First-principles data

r²SCAN+rVV10 shifted to the HSE06 gap gives monoclinic La3CBr5 [#15] an absorption threshold for vertical transitions at α = 1 μm⁻¹ of 3.17 eV, a computed energy difference ΔE (absorption onset minus band gap) of 0.16 eV, an absorption threshold for vertical transitions at α = 10 μm⁻¹ of 3.40 eV, an absorption coefficient at 589 nm from direct transitions of 0.00 per μm and a η_max of an ideal 0.5 μm thick solar cell (direct transitions only) of 2.9 %.
r²SCAN shifted to the HSE06 gap gives monoclinic Y2Ba2O5 [#12] an absorption threshold for vertical transitions at α = 1 μm⁻¹ of 4.84 eV, a computed energy difference ΔE (absorption onset minus band gap) of 0.50 eV, an absorption threshold for vertical transitions at α = 10 μm⁻¹ of 5.62 eV, an absorption coefficient at 589 nm from direct transitions of 0.00 per μm and a η_max of an ideal 0.5 μm thick solar cell (direct transitions only) of 0.0 %.
r²SCAN+U shifted to the HSE06 gap predicts that RaY2NiO5 [Immm] has an absorption threshold for vertical transitions at α = 1 μm⁻¹ of 4.62 eV, a computed energy difference ΔE (absorption onset minus band gap) of 0.67 eV, an absorption threshold for vertical transitions at α = 10 μm⁻¹ of 5.00 eV, an absorption coefficient at 589 nm from direct transitions of 0.00 per μm and a η_max of an ideal 0.5 μm thick solar cell (direct transitions only) of 0.0 %.
r²SCAN+rVV10 shifted to the HSE06 gap gives CsNa5Se3 [Cmcm] an absorption threshold for vertical transitions at α = 1 μm⁻¹ of 2.96 eV, a computed energy difference ΔE (absorption onset minus band gap) of 0.06 eV, an absorption threshold for vertical transitions at α = 10 μm⁻¹ of 3.94 eV, an absorption coefficient at 589 nm from direct transitions of 0.00 per μm and a η_max of an ideal 0.5 μm thick solar cell (direct transitions only) of 5.0 %.
r²SCAN+rVV10 shifted to the HSE06 gap gives monoclinic C6H7N3O2 [#14] an absorption threshold for vertical transitions at α = 1 μm⁻¹ of 2.83 eV, a computed energy difference ΔE (absorption onset minus band gap) of 0.06 eV, an absorption threshold for vertical transitions at α = 10 μm⁻¹ of 2.93 eV, an absorption coefficient at 589 nm from direct transitions of 0.00 per μm and a η_max of an ideal 0.5 μm thick solar cell (direct transitions only) of 6.5 %.
r²SCAN shifted to the HSE06 gap predicts that monoclinic ZrBaSiO5 [#15] has an absorption threshold for vertical transitions at α = 1 μm⁻¹ of 5.92 eV, a computed energy difference ΔE (absorption onset minus band gap) of 0.27 eV, an absorption threshold for vertical transitions at α = 10 μm⁻¹ of 6.30 eV, an absorption coefficient at 589 nm from direct transitions of 0.00 per μm and a η_max of an ideal 0.5 μm thick solar cell (direct transitions only) of 0.0 %.
r²SCAN+rVV10 shifted to the HSE06 gap predicts that triclinic C9H4ClErN2O8 [#2] (remark: 4f levels left out) has an absorption threshold for vertical transitions at α = 1 μm⁻¹ of 3.89 eV, a computed energy difference ΔE (absorption onset minus band gap) of 0.00 eV, an absorption threshold for vertical transitions at α = 10 μm⁻¹ of 3.92 eV, an absorption coefficient at 589 nm from direct transitions of 0.00 per μm and a η_max of an ideal 0.5 μm thick solar cell (direct transitions only) of 0.1 %.
r²SCAN+U+rVV10 shifted to the HSE06 gap predicts that orthorhombic CoCdBr4 [#20] has an absorption threshold for vertical transitions at α = 1 μm⁻¹ of 3.95 eV, a computed energy difference ΔE (absorption onset minus band gap) of 0.02 eV, an absorption threshold for vertical transitions at α = 10 μm⁻¹ of 4.05 eV, an absorption coefficient at 589 nm from direct transitions of 0.00 per μm and a η_max of an ideal 0.5 μm thick solar cell (direct transitions only) of 0.0 %.
r²SCAN shifted to the HSE06 gap predicts that tetragonal YLiOSe [#129] has an absorption threshold for vertical transitions at α = 1 μm⁻¹ of 4.35 eV, a computed energy difference ΔE (absorption onset minus band gap) of 0.82 eV, an absorption threshold for vertical transitions at α = 10 μm⁻¹ of 4.48 eV, an absorption coefficient at 589 nm from direct transitions of 0.00 per μm and a η_max of an ideal 0.5 μm thick solar cell (direct transitions only) of 0.0 %.
r²SCAN+rVV10 shifted to the HSE06 gap gives monoclinic C12H10CoN6O6 [#14] an absorption threshold for vertical transitions at α = 1 μm⁻¹ of 4.31 eV, a computed energy difference ΔE (absorption onset minus band gap) of 0.51 eV, an absorption threshold for vertical transitions at α = 10 μm⁻¹ of 4.73 eV, an absorption coefficient at 589 nm from direct transitions of 0.00 per μm and a η_max of an ideal 0.5 μm thick solar cell (direct transitions only) of 0.0 %.
r²SCAN shifted to the HSE06 gap predicts that tetragonal AgLi3O3 [#136] has an absorption threshold for vertical transitions at α = 1 μm⁻¹ of 3.09 eV, a computed energy difference ΔE (absorption onset minus band gap) of 0.23 eV, an absorption threshold for vertical transitions at α = 10 μm⁻¹ of 3.16 eV, an absorption coefficient at 589 nm from direct transitions of 0.00 per μm and a η_max of an ideal 0.5 μm thick solar cell (direct transitions only) of 3.4 %.
r²SCAN shifted to the HSE06 gap predicts that rhombohedral CdK4F6 [#167] has an absorption threshold for vertical transitions at α = 1 μm⁻¹ of 7.59 eV, a computed energy difference ΔE (absorption onset minus band gap) of 0.76 eV, an absorption threshold for vertical transitions at α = 10 μm⁻¹ of 8.04 eV, an absorption coefficient at 589 nm from direct transitions of 0.00 per μm and a η_max of an ideal 0.5 μm thick solar cell (direct transitions only) of 0.0 %.
r²SCAN shifted to the HSE06 gap predicts that monoclinic YLiAs2O7 [#5] has an absorption threshold for vertical transitions at α = 1 μm⁻¹ of 5.98 eV, a computed energy difference ΔE (absorption onset minus band gap) of 0.16 eV, an absorption threshold for vertical transitions at α = 10 μm⁻¹ of 6.85 eV, an absorption coefficient at 589 nm from direct transitions of 0.00 per μm and a η_max of an ideal 0.5 μm thick solar cell (direct transitions only) of 0.0 %.
r²SCAN shifted to the HSE06 gap predicts that tetragonal GaSrF5 [#87] has an absorption threshold for vertical transitions at α = 1 μm⁻¹ of 8.64 eV, a computed energy difference ΔE (absorption onset minus band gap) of 0.33 eV, an absorption threshold for vertical transitions at α = 10 μm⁻¹ of 9.37 eV, an absorption coefficient at 589 nm from direct transitions of 0.00 per μm and a η_max of an ideal 0.5 μm thick solar cell (direct transitions only) of 0.0 %.
r²SCAN+rVV10 shifted to the HSE06 gap gives triclinic C6H7CdI2NO [#2] an absorption threshold for vertical transitions at α = 1 μm⁻¹ of 3.80 eV, a computed energy difference ΔE (absorption onset minus band gap) of 0.15 eV, an absorption threshold for vertical transitions at α = 10 μm⁻¹ of 4.31 eV, an absorption coefficient at 589 nm from direct transitions of 0.00 per μm and a η_max of an ideal 0.5 μm thick solar cell (direct transitions only) of 0.4 %.
r²SCAN+rVV10 shifted to the HSE06 gap gives triclinic C13H13NO2S [#2] an absorption threshold for vertical transitions at α = 1 μm⁻¹ of 3.61 eV, a computed energy difference ΔE (absorption onset minus band gap) of 0.00 eV, an absorption threshold for vertical transitions at α = 10 μm⁻¹ of 3.63 eV, an absorption coefficient at 589 nm from direct transitions of 0.00 per μm and a η_max of an ideal 0.5 μm thick solar cell (direct transitions only) of 0.9 %.
r²SCAN shifted to the HSE06 gap+SOC gives rhombohedral AgFrF6 [#166] an absorption threshold for vertical transitions at α = 1 μm⁻¹ of 3.57 eV, a computed energy difference ΔE (absorption onset minus band gap) of 0.27 eV, an absorption threshold for vertical transitions at α = 10 μm⁻¹ of 3.57 eV, an absorption coefficient at 589 nm from direct transitions of 0.00 per μm and a η_max of an ideal 0.5 μm thick solar cell (direct transitions only) of 0.9 %.
r²SCAN shifted to the HSE06 gap gives orthorhombic CdK2F4 [#55] an absorption threshold for vertical transitions at α = 1 μm⁻¹ of 7.09 eV, a computed energy difference ΔE (absorption onset minus band gap) of 0.88 eV, an absorption threshold for vertical transitions at α = 10 μm⁻¹ of 7.50 eV, an absorption coefficient at 589 nm from direct transitions of 0.00 per μm and a η_max of an ideal 0.5 μm thick solar cell (direct transitions only) of 0.0 %.
r²SCAN+rVV10 shifted to the HSE06 gap gives C14H20ClN [P21] an absorption threshold for vertical transitions at α = 1 μm⁻¹ of 5.27 eV, a computed energy difference ΔE (absorption onset minus band gap) of 0.13 eV, an absorption threshold for vertical transitions at α = 10 μm⁻¹ of 5.34 eV, an absorption coefficient at 589 nm from direct transitions of 0.00 per μm and a η_max of an ideal 0.5 μm thick solar cell (direct transitions only) of 0.0 %.
r²SCAN+U shifted to the HSE06 gap predicts that K2Co3(SO4)3(OH)2·2H2O [Cmc21] has an absorption threshold for vertical transitions at α = 1 μm⁻¹ of 5.23 eV, a computed energy difference ΔE (absorption onset minus band gap) of 0.43 eV, an absorption threshold for vertical transitions at α = 10 μm⁻¹ of 7.26 eV, an absorption coefficient at 589 nm from direct transitions of 0.00 per μm and a η_max of an ideal 0.5 μm thick solar cell (direct transitions only) of 0.0 %.
r²SCAN shifted to the HSE06 gap gives CsLi6BiO6 [R-3m] an absorption threshold for vertical transitions at α = 1 μm⁻¹ of 3.66 eV, a computed energy difference ΔE (absorption onset minus band gap) of 0.43 eV, an absorption threshold for vertical transitions at α = 10 μm⁻¹ of 4.15 eV, an absorption coefficient at 589 nm from direct transitions of 0.00 per μm and a η_max of an ideal 0.5 μm thick solar cell (direct transitions only) of 0.6 %.
r²SCAN+rVV10 shifted to the HSE06 gap gives triclinic C12H11CdCl2N5O3 [#2] an absorption threshold for vertical transitions at α = 1 μm⁻¹ of 3.24 eV, a computed energy difference ΔE (absorption onset minus band gap) of 0.03 eV, an absorption threshold for vertical transitions at α = 10 μm⁻¹ of 3.41 eV, an absorption coefficient at 589 nm from direct transitions of 0.00 per μm and a η_max of an ideal 0.5 μm thick solar cell (direct transitions only) of 2.6 %.
r²SCAN+rVV10 shifted to the HSE06 gap gives monoclinic C18H12N2NiO4 [#12] an absorption threshold for vertical transitions at α = 1 μm⁻¹ of 3.42 eV, a computed energy difference ΔE (absorption onset minus band gap) of 0.07 eV, an absorption threshold for vertical transitions at α = 10 μm⁻¹ of 3.98 eV, an absorption coefficient at 589 nm from direct transitions of 0.00 per μm and a η_max of an ideal 0.5 μm thick solar cell (direct transitions only) of 0.9 %.
r²SCAN shifted to the HSE06 gap predicts that rhombohedral WIn6O12 [#148] has an absorption threshold for vertical transitions at α = 1 μm⁻¹ of 4.12 eV, a computed energy difference ΔE (absorption onset minus band gap) of 0.41 eV, an absorption threshold for vertical transitions at α = 10 μm⁻¹ of 4.55 eV, an absorption coefficient at 589 nm from direct transitions of 0.00 per μm and a η_max of an ideal 0.5 μm thick solar cell (direct transitions only) of 0.1 %.